First-principles data

compound, system, theory, remark, "lower estimate of log10 of the relative uptake rate, W(110) vs. SiO2, at T = 150 °C", "lower estimate of log10 of the relative uptake rate, W(110) vs. SiO2, at T = 250 °C", "lower estimate of log10 of the relative uptake rate, W(110) vs. SiO2, at T = 350 °C", upper end of the range of log10(rate on W(110) / rate on SiO2) for uptake at 150 °C, upper end of the range of log10(rate on W(110) / rate on SiO2) for uptake at 250 °C, upper end of the range of log10(rate on W(110) / rate on SiO2) for uptake at 350 °C
bare W(110) versus amorphous SiO2 with 4.1 OH per nm², "initial uptake of HfI4 after the inhibitor butanal (100 Pa; a full layer wherever it stays), precursor at 10 Pa", transition-state theory on r2SCAN+rVV10 (no better than guessing on published processes), "this method missed its lab check on sticking probabilities; first steps on ideal surfaces, not a film's selectivity; one patch of a glass that a learned potential made; the limits are for a further step that takes 1 s or no time; the reference surface relaxed to a lower form; the slab has a lower form; this approach missed its lab check on selectivity; uptake on W(110) is rough", -21.4, -19.5, -19.2, -6.1, -6.1, -6.0